| Formula | Space group | Case | Functional | Result | experiment |
|---|---|---|---|---|---|
| Cs₂AgAlCl₆ | Fm3̄m | carriers: both | a model fitted to full electron-phonon transport (PBEsol, on bands fitted to HSE06's, with spin-orbit coupling) | best power factor with holes, as a mean over directions, by a model fitted to full matrix elements 1.8 μW/(cm K²) | - |
| Mg₂TeSe | P4̄m2 | - | r2SCAN meta-GGA | lattice thermal conductivity in its best direction at 300 K by the Boltzmann equation in r2SCAN 15.68 W/(m K); rise in the lattice thermal conductivity in r2SCAN at 300 K with one isotope of each element 6.8 % | - |
| Ba₃Zn₂As₄(201̄) | C2/m | - | r²SCAN+rVV10 | ionization energy 2.16 eV | - |
| MnFeGaO4 | Imma | - | HSE06 hybrid DFT | free path beyond which half of the heat is carried at 300 K by the Boltzmann equation in HSE06 111.6 nm; share of the heat-carrying phonons' scattering that is by four-phonon collisions at 300 K by the Boltzmann equation in HSE06 4.3 % | - |
| γ-indium monoselenide | - | - | G0W0 with spin-orbit coupling | theoretical band gap 1.42 eV | band gap = 1.29 eV (γ) |
| BaLaCuS₃ | Pnma | - | HSE06 hybrid DFT | volume 23.7 Å³ per atom | - |
| Mo₄BeC₂ | Cmcm | - | r2SCAN meta-GGA | mean absorption of a small sphere in water from 700 to 1350 nm 4.0 μm² per μm³; mean absorption of a small sphere in water from 400 to 700 nm 12.4 μm² per μm³ | - |
| B19 WIr | Pmma | - | DFT (PBEsol) | density 21.22 g/cm³; energy above competing phases -42 meV/atom; states at Fermi level 0.60 per eV per atom | - |